Reacted HCOOH (split into CHO2 (on Ti) and H (on Ti)) on bare Ti(0001) (coverage 0.84 per nm²) was studied in r²SCAN on r²SCAN+rVV10 geometries (remark: other products may be lower), where its work function of the adsorbate-covered surface equals 4.19 eV.